DFT results

formula  space group  system  theory  remark  result
rhombohedral barium metatitanate  -  aluminum-on-barium substitution (Al$_{Ba}$)  r2SCAN  -  Al–O nearest-neighbour bond length for charge +1 1.82 Å; Al off-site displacement, q = +1 1.38 Å
CuO adsorbed on Cu(111)  -  -  optB88-vdW//rev-vdW-DF2  the same calculation in rev-vdW-DF2 missed its lab check on binding energies  adsorption free energy in the harmonic approximation at 200 °C and 10 Pa -2.75 eV; adsorption free energy in the harmonic approximation at 300 °C and 10 Pa -2.50 eV; adsorption free energy in the harmonic approximation at 400 °C and 10 Pa -2.25 eV
elemental silicon-I  -  yttrium substitutional (Y$_{Si}$), charge +1, Y relaxed off the site, no free-carrier scattering, 1e20 defects/cm³  HSE06 (partly with r2SCAN force constants) + T-matrix and Boltzmann transport  the same calculation in r2SCAN missed its lab check on dopants that give free carriers; rough, as its electronic state depends on the k-points  200 K lattice thermal conductivity 78.3 W/m-K; 400 K lattice thermal conductivity 46.0 W/m-K; 600 K lattice thermal conductivity 34.3 W/m-K
fragmentation of surface-bound SiH$_3$N(C(CH$_3$)(NCH(CH$_3$)$_2$))(CH(CH$_3$)$_2$) into the adsorbates N,N'-diisopropylacetamidinate and SiH$_3$ on the cobalt/silicon-terminated (100) face of CoSi  -  iPr-amd: N,N'-diisopropylacetamidinate  optB88-vdW//rev-vdW-DF2  the same calculation in rev-vdW-DF2 missed its lab check; a lower path, on which other bonds change too, may exist; it probably has a faster way to split  forward barrier E$_a$,fwd, referenced to the adsorbed reactant 1.65 eV; transition-state energy referenced to the vapour-phase reactant -0.86 eV
Ca and Ge co-doped wurtzite GaN (8.33% and 8.33% of cation sites, respectively)  -  stress-free, one quasi-random Ga40Ca4Ge4N48 cell, single domain  PBEsol  not checked against measurements  piezoelectric coefficient e$_{33}$ 0.78 C/m2; piezoelectric coefficient e$_{31}$ -0.40 C/m2; piezoelectric coefficient e$_{15}$ -0.32 C/m2; effective piezoelectric stress coefficient e$_{31}$,f of a clamped film -0.64 C/m2
hexagonal gallium mononitride  -  interstitial oxygen (O$_{i}$), in the lowest form on its migration path  r2SCAN  a rival form or path lies close; not checked against measurements  V$_{rel}$ (q = 0) 10.5 Å^3
bare Ru(0001)  -  RuO4 adsorbed on a full inhibitor layer of hexanethiol (bound by HexSH → C6H13S* + ½ H2; 5.7 per nm²), 1.57 nm² cell  transition-state theory on r2SCAN+rVV10  not checked against measurements; each molecule is taken to wait as the bound ion; the adsorbed precursor is ionized, so this holds only at about one per cell; with estimated vibrations  activation energy for molecular desorption from the Arrhenius equation at 250 °C 1.01 eV; log10 of the desorption prefactor of the molecularly adsorbed species in s⁻¹ at 250 °C 15.4; log10 of the rate coefficient for molecular desorption in s⁻¹ at 150 °C 3.4; log10 of the rate coefficient for molecular desorption in s⁻¹ at 250 °C 5.7; log10 of the rate coefficient for molecular desorption in s⁻¹ at 350 °C 7.2
Ta(NH$_2$)(HI)I$_2$* → Ta(NH$_2$)I$_2$* + HI* on TaN(10-11) (ε phase, N-term.)  -  -  rev-vdW-DF2  the saddle is mainly another motion than the bond's breaking; further bonds break past the saddle  Ta-I bond length in the transition state (breaking bond) 2.94 Å; TS imaginary mode frequency with a frozen slab (absolute value) 209 cm⁻¹; net charge on the adsorbate at the saddle point (Bader partitioning) -0.45 e; ZPVE correction to the forward barrier height -0.03 eV
gas-phase dissociative electron attachment e⁻ + (SiMe2OMe)2O → CH3OSi(CH3)OSi(CH3)2OCH3 + CH3⁻  -  parent molecule: 1,3-dimethoxytetramethyldisiloxane  ωB97M-V//ωB97X-D3(BJ)  not checked against measurements  thermochemical threshold E$_{th}$(0 K) 4.10 eV
F-containing a-Al$_2$O$_3$ after O → 2 F exchange at 3.6 O/nm² (rearranged structure)  -  1.11 nm² cell  HSE06//r2SCAN+rVV10  a rebuilt layer, which a real surface needn't reach; one patch of a glass that a learned potential made  change in vacuum level on surface modification, aligned to the potential in the slab interior 0.33 eV
the gas-phase ligand exchange NbCl5 + SiH2Cl2 → NbHCl4 + SiHCl3  -  -  transition-state theory with Eckart tunneling on PW6B95-D3(BJ)//ωB97X-D3(BJ)  not checked against measurements  log10(k$_∞$/cm³ molecule⁻¹ s⁻¹) at 100 °C -23.2; log10(k$_∞$/cm³ molecule⁻¹ s⁻¹) at 200 °C -21.5; log10(k$_∞$/cm³ molecule⁻¹ s⁻¹) at 300 °C -20.3; log10(k$_∞$/cm³ molecule⁻¹ s⁻¹) at 400 °C -19.5
amorphous SiO$_2$ with 4.1×10¹⁴ OH/cm²  -  reaction [CO2]H* + RuO4 → [CO2]ORuO2(OH)* at a full inhibitor layer of HCOOH (bound by HCOOH + OH* → CHO2* + H2O; 4.1 per nm²), 1.45 nm² cell, gas at 10 Pa  transition-state theory on ωB97M-V//r2SCAN+rVV10  not checked against measurements; an unconfirmed saddle; one patch of a glass that a learned potential made; the slab has a lower form; with estimated vibrations  Arrhenius activation energy referenced to the adsorbed state at 250 °C 1.04 eV; decadic logarithm of the rate coefficient in s⁻¹ for reaction out of the adsorbed state at 250 °C 1.0; base-10 logarithm of the reverse rate coefficient in s⁻¹ at 250 °C -26.5; log10 of the reactive sticking coefficient at 250 °C -8.9
complexation equilibrium [HfCl(OH)$_3$(H$_2$O)$_2$] + H⁺ + Cl⁻ ⇌ [HfCl$_2$(OH)$_2$(H$_2$O)$_2$] + H$_2$O in aqueous medium  -  -  ωB97M-V/SMD//B3LYP-D4 with no outer waters and a literature proton hydration energy  not checked against measurements, and ωB97M-V/SMD's mean absolute error on binding constants is 8.1 log units  common logarithm of the reaction equilibrium constant at 25 °C 6.1; standard Gibbs free energy of reaction at 25 °C -34.8 kJ mol⁻¹
β-Si$_3$N$_4$(0001) with 6.0 NH$_2$/nm² and 6.0 NH/nm²  -  loss peak (mostly the antisymmetric N-H stretch of weakly hydrogen-bonded NH2 bonded to Si) in the infrared difference spectrum (after less before, reacting groups only, field normal to the surface, 20 cm-1 line width) of the step N-H* + Hf(NMe2)4 → N-Hf(NMe2)3* + HNMe2, 1.5 nm² cell  r2SCAN+rVV10  such values missed their lab check in r2SCAN+rVV10; the product may have lower forms  harmonic wavenumber 3601 cm⁻¹
NbAu$_2$  P6/mmm  -  r2SCAN  not checked against measurements; the lattice has imaginary phonons at 295 K in one or more functionals  open-sheet share of the Fermi surface area 48 %; closed electron pocket share of the Fermi surface area 27 %; fraction of the total Fermi surface area in closed hole pockets 24 %
the gas-phase ligand exchange NbF5 + Si2H6 → NbHF4 + SiH3SiH2F  -  -  transition-state theory with Eckart tunneling on PW6B95-D3(BJ)//ωB97X-D3(BJ)  not checked against measurements  log10(k$_∞$/cm³ molecule⁻¹ s⁻¹) at 100 °C -23.8; log10(k$_∞$/cm³ molecule⁻¹ s⁻¹) at 200 °C -21.7; log10(k$_∞$/cm³ molecule⁻¹ s⁻¹) at 300 °C -20.4; log10(k$_∞$/cm³ molecule⁻¹ s⁻¹) at 400 °C -19.4
isolated Cr⁰–Ni⁰ atom pair  -  lowest electronic state found, positive if the Ni end is positive  scalar-relativistic r2SCAN  -  dipole moment at a separation of 2 Å -1.63 D
amorphous InGaZnO$_4$ (a-InGaZnO$_4$)  -  random atom, defect-free  r2SCAN ΔSCF  not checked against measurements; a learned potential made the glass  Ga 2p BE shift vs. the defect-free film's Ga mean (average of 16 sites) 0.06 eV; XPS binding-energy shift of Ga 2p from the gallium average in the defect-free film (lowest value among 16 sites) -0.27 eV; Ga 2p binding energy minus its mean over Ga atoms in the defect-free film, highest of 16 sites 0.65 eV; Ga 2p binding energy shift scatter (1σ, 16 sites) 0.25 eV; mean Ga 2p core-level binding-energy shift over the 8 sites bonded to 4 O (relative to the Ga mean in the defect-free film) 0.08 eV; mean Ga 2p core-level binding-energy shift over the 7 sites bonded to 5 O (relative to the Ga mean in the defect-free film) 0.02 eV
gas-phase reaction Al(Me-amd)(C2H5)2 → Al(Me-amd) + CH3CH2CH2CH3  -  Me-amd: N,N'-dimethylacetamidinate  RPBE//PBE0-D3(BJ)  not checked against measurements  ΔH$_{rxn}$ at 298 K 114.0 kJ mol⁻¹
reaction H2* → 2 H* on CoSi2(110)  -  -  non-spin-polarized r2SCAN+rVV10//rev-vdW-DF2  the same calculation in rev-vdW-DF2 missed its lab check; these minima needn't be the lowest  ΔE‡_fwd relative to the local minimum adjoining the TS on the reactant side 0.194 eV; reverse E$_a$ from the product-side minimum next to the TS 0.434 eV
hafnium zirconate (HfZrO$_4$)  P-1  germanium-on-zirconium substitution (Ge$_{Zr}$), an ordered alloy  r2SCAN with HSE06 band edges + a polaron self-interaction correction  the carriers may be the host's own; a charge may not be stable; the host's gap may be too narrow; the carriers probably lie mostly on the host's atoms  (2+/+) level relative to the valence band maximum 0.72 eV; (2+/+) level's depth below the conduction band minimum 4.66 eV
Ti substituting for Si at the metastable form of the coincidence interface of C54 TiSi2(001) with N-terminated TiN(111)  -  one antisite atom per 1.38 nm², matched at 7:19 surface cells, rotated by 4.2°, TiN strained by -3.1% and -3.6%, with a the shortest axis and c the longest  RPBE  not checked against measurements; an idealized interface, with no sites tried inside the TiN; the clean interface may be only metastable  solute binding energy at the most stable site relative to a substitutional site in bulk TiSi$_2$, negative if bound -3.29 eV
2×1-reconstructed Si$_{0.5}$Ge$_{0.5}$(100) surface, one Cl per dimer atom  -  etch step (*Ge)GeCl3 + Cl(g) → *Ge• + GeCl4(g) (Cl• breaking the last Ge-Ge back bond; once the site has reacted with 2 Cl2), at a site where one Ge atom starts bonded to Cl at 2.17, Cl at 2.17, Cl at 2.18, Ge at 2.57 Å, 1.22 nm² cell  HSE06-D3(BJ)//r2SCAN+rVV10  not checked against measurements; includes the strain of a crowded layer; one random arrangement of the alloy  energy change on desorption of the gaseous product 0.44 eV
BBB adsorbed on Rh(211)  -  -  rev-vdW-DF2  this method missed its lab check; the surface itself rearranges; some starts fell apart, so it may be short-lived  formation energy w.r.t. BH$_3$(g) + H$_2$(g) -4.95 eV